According to GGA-PBEsol, Sr4Au4InAg3 (space group P1) has an avg. distance from In to its 10 NNs of 3.185 Å.